Simulation summary

Pb$_{4}$SnS$_{3}$Se$_{2}$ (space group #8); r2SCAN+rVV10 (remark: doubtful: it includes the strain energy of another functional's geometry); enthalpy of formation: -0.67 eV atom⁻¹
sillimanite (Al$_{2}$SiO$_{5}$) (space group #62); DFT-r2SCAN; enthalpy of formation: -3.20 eV atom⁻¹ [measured: formation enthalpy = -2587.8 kJ/mol (sillimanite, 298 K, adjusted within uncertainties for consistency among polymorphs, calorimetry and phase equilibria)]
CrMoCN (space group P3m1); DFT-r2SCAN; enthalpy of formation: -0.25 eV atom⁻¹
Ti$_{4}$Ag$_{3}$ (space group #139); DFT-PBEsol; enthalpy of formation: -0.08 eV atom⁻¹